crystal & symmetry & case & experimental value & functional & remark & result \\
\hline
FeAlO$_3$ & R32, No. 155 & - & - & BLYP & - & largest single-site spin moment (m$_{max}$) 3.702 μB \\
TaWN$_2$ & Pmc2$_1$, No. 26 & N-site C (next to 4 Ta and 2 W), 12.5% C & - & DFT (PBE) & - & unit-cell parameter a 2.880 Å; lattice parameter b 5.853 Å; unit-cell parameter c 5.069 Å; average distance from the dopant site to its 6 nearest neighbors 2.220 Å; relative change in volume per atom 0.313 % \\
W2Se3Te & Pmc21 & sheet, 2 layers & - & HSE06@PBE & doubtful & electron affinity χ 3.8 eV \\
ordered Sn$_{0.8}$Ge$_{0.2}$S$_{0.6}$Te$_{0.4}$ & R3m, No. 160 & (010) facet, 8.3 Å film & - & r2SCAN meta-GGA & - & electron affinity χ 3.7 eV \\
anatase titanium dioxide & - & (110) facet, 9.3 Å film & TiO2 (anatase, I41/amd): mean surface energy = 0.7 J/m² & DFT (PBEsol) & - & surface energy γ 1.3 J/m² \\
PdPt$_3$S$_4$ & Fmmm, No. 69 & - & - & DFT (PBEsol) & - & average volume per atom 18 A^3/atom \\
zinc-blende AlP & F-43m & Pb substituting for Al, 1 in 16 & - & r2SCAN meta-GGA & doubtful & total spin magnetic moment of the cell 0.972 μB \\
CrSn$_2$ & P6$_2$22, No. 180 & (0001) facet, 9.9 Å film & - & DFT (PBEsol) & - & surface energy γ 0.6 J/m² \\
Ta$_2$Co & I4/mcm, No. 140 & (101) facet, 5.8 Å film & - & revPBE & - & electronic density of states near the Fermi level (within about 0.2 eV) 1.254 states/eV per atom \\
Ru2FePb & Fm-3m & (110) surface, 8.8 Å film & - & r2SCAN meta-GGA & doubtful & surface energy γ 1.6 J/m² \\
RuFe$_2$Ni & P4/mmm, No. 123 & (110) facet, 8.4 Å film & - & LDA (VWN) & - & electronic density of states near the Fermi level (within about 0.2 eV) 1.617 states/eV per atom; spin polarization P close to the Fermi level -2.93 %; largest single-site spin moment (m$_{max}$) 2.799 μB \\
Sc$_2$AlN$_3$ & Immm, No. 71 & (001) facet, 9.2 Å film & - & DFT-LDA & - & theoretical minimum direct energy gap 0.901 eV \\